Calculated properties

Formula  Symmetry  Theory  Remark  Magnetic moment per atom [Bohr magnetons per atom]
Y3MoO7  C2221, no. 20  r²SCAN+U  the magnetic order is undecided  0.09